Computed values

Formula; Space group; Theory; Mean distance from C to its nearest neighbour [Å]; Mean distance from Ge to its nearest neighbour [Å]
Sn₂Si₈GeC; #8; r²SCAN; 1.922; 2.325